DFT results

formula; space group; method; remark; enthalpy of formation [eV per atom]
orthorhombic titanium rhodium silicide (TiRhSi); Pnma; SCAN+rVV10; doubtful: it includes the strain energy of another functional's geometry; -1.1
CuI2Br; P21/m; DFT (r2SCAN); -; -0.4
CdHg3Se2Te2; R3m; hybrid DFT (HSE06); doubtful: it includes the strain energy of another functional's geometry; -0.4
Nb4ZnSi; P4/mcc; OFR2; doubtful: it includes the strain energy of another functional's geometry; -0.3